DFT results

P1 Ti1 in #225, (100) face; r²SCAN; E_vac − E_F: 4.16 eV
LaGa2 in P6/mmm, (10-11) surface; PBE; E_vac − E_F: 3.62 eV
Cu2 Li1 P2 Y1 in #164, (01-12) face; r²SCAN; E_vac − E_F: 3.79 eV
Cs1 F3 Sc1 in #166, (10-11) face; r2SCAN+rVV10; E_vac − E_F: 1.71 eV